When AlIn2Ga9N12 (P31m) is calculated with PET-OMat-S+D3(BJ) (machine-learned potential), the bulk modulus is 168 GPa.
When SnSi₂Ge₃ (I-4m2) is calculated with MACE-MPA-0 (machine-learned potential), the bulk modulus is 64 GPa.
When Ti7CN6 (R-3m) is calculated with SevenNet-l3i5 (machine-learned potential), the bulk modulus is 288 GPa.
When SnSb₂Se₂Te₂ (R3m) is calculated with LDA, the bulk modulus is 44 GPa.
We ran SevenNet-0 (machine-learned potential) on SnGeSi₂O₈ (Pmmm) and found that its bulk modulus is 236 GPa.
When Ni₄Fe₃ (C2/m) is calculated with SevenNet-0 (machine-learned potential), the bulk modulus is 79 GPa.
When Zn₂RbCsBr₆ (P-6m2) is calculated with PBEsol, the bulk modulus is 16 GPa.
When Al₂CuAg₂ (Immm) is calculated with EAM (force field) (remark: doubtful: it relaxed to a cell whose proportions differ from the given one's by over 8%), the bulk modulus is 120 GPa.
When Hf3CN2 (Immm) is calculated with SevenNet-l3i5 (machine-learned potential), the bulk modulus is 240 GPa.
In experiments on Ge (Fd-3m), the bulk modulus is 77.2 GPa (isothermal). When diamond-cubic Ge (Fd-3m) is calculated with PET-OMat-S (machine-learned potential), the bulk modulus is 56 GPa.
When MoSi₃C₄ (P3m1) is calculated with PBE, the bulk modulus is 214 GPa.
Experiment gives InAs (F-43m) a bulk modulus of 61 GPa. We ran PBE on zinc-blende indium(III) arsenide (F-43m) and found that its bulk modulus is 49 GPa.
When PdNiGe2 (Pmn21) is calculated with PET-OMat-S (machine-learned potential), the bulk modulus is 122 GPa.
We ran PBEsol on NbTaHfC₃ (P3m1) and found that its bulk modulus is 304 GPa.
When Mg₂PbI₃Br₃ (Pm) is calculated with PET-OMat-S+D3(BJ) (machine-learned potential), the bulk modulus is 17 GPa.
When PbSnPCl (P2/m) is calculated with PET-OMAD-S (machine-learned potential), the bulk modulus is 46 GPa.